Calculated properties

We ran PBEsol on r2SCAN geometries on K dissolved in iridium oxide (IrO2) (P42/mnm, tetragonal) (chemical potentials bounded by the elemental phases or spontaneous vacancy formation, competing compounds not considered) (remark: the same calculation in r2SCAN missed its lab check; this route is in doubt) and found that its equilibrium Ea for Ir-vacancy-assisted diffusion from the ground-state site, Ir-rich is 6.95 eV and its equilibrium activation energy for diffusion by the Ir vacancy mechanism, relative to its most stable site (O-rich limit) is 4.29 eV.